Calculated properties

| formula | space group | functional | remark | energy relative to the composition-weighted average of ScAlN$_{2}$ and GaAlN$_{2}$ in their R-3m forms [meV per atom] |
|---|---|---|---|---|
| ScGaAl$_{2}$N$_{4}$ | P2/m | DFT (PBEsol) | doubtful: it includes the strain energy of another functional's geometry | 10.08 |